DFT results

Crystal & Space group & Case & Method & Remark & Result \\
\hline
triclinic BiSbAs2O10 & P-1 & +2% biaxial strain in the (100) plane, other dimensions held & HSE06@PBE & - & calculated smallest direct gap 2.131 eV \\
monoclinic Cd2Sn2S3Se & Cm & at 4 GPa & optB88-vdW & doubtful: so small a gap may close between the k-points & calculated band gap 0.07 eV \\